First-principles data

1. PtZrS<sub>3</sub>Se (Cm): optB88-vdW (remark: doubtful: the gap is so narrow that the bands may be inverted) mean electron effective mass 0.46 electron masses
2. Zn<sub>3</sub>Mg<sub>3</sub>S<sub>2</sub>Te<sub>4</sub> (P3m1): r²SCAN mean electron effective mass 0.26 electron masses